r²SCAN gives the (01-12) surface of BeGeF6 (R-3) an ionization potential of 10.89 eV.